DFT results

Na₂ThSb₂ (#164), [1-100]–[11-20] shear strain: +1.5% / HISS / calculated band gap: 1.27 eV
Hf₂N₂Se (#164) / HSE06 hybrid DFT / calculated band gap: 1.41 eV
O3-NaScO2 (R-3m) / GW (G₀W₀@PBEsol) / calculated band gap: 6.46 eV
BaTa₂S₆ (#12), ε_biax = +2% in the (100) plane, all other strains zero / r2SCANh / calculated band gap: 2.08 eV
RuPt4NiSi4 (Amm2) / N12 / calculated band gap: 0.00 eV
C₉H₅N (#2), at p = 2 GPa / GW (G₀W₀@r2SCAN) / calculated band gap: 4.89 eV
MgCu₂SiS₂TeSe (#8), Cm atomic arrangement with 67% mixed pairs / HSE06 hybrid DFT / calculated band gap: 2.00 eV
MgCd₃S₃Se (#47) / HSE06 hybrid DFT / calculated band gap: 0.86 eV
W₆Ni₇ (#166), ε_biax = +1.5% in the (0001) plane, all other strains zero / r2SCAN meta-GGA / calculated band gap: 0.00 eV
Ti4NiRh (P4/mmm), -3% biaxial strain in the (001) plane, other dimensions held / WC / calculated band gap: 0.00 eV
Ca₂TeF₂ (#164), biaxial ε_∥ = -1%, (11-20) plane / DD-r2SCANH / calculated band gap: 3.28 eV
weberite-type Gd₃NbO₇ (#20), at p = 15 GPa / HSE06 hybrid DFT / calculated band gap: 4.04 eV
Ti2Se3 (R-3m), +1% uniaxial strain along [11-20] / optB88-vdW / calculated band gap: 0.00 eV
SiN2 (Pa-3), -2.4% uniaxial strain along [001] / mBEEF / calculated band gap: 5.90 eV
TiNi₇ (#187), keeping the VNi₇ lattice / PBEsol+SOC / calculated band gap: 0.00 eV
CuWS₄ (#13), at p = 6 GPa / HSE06 hybrid DFT / calculated band gap: 0.00 eV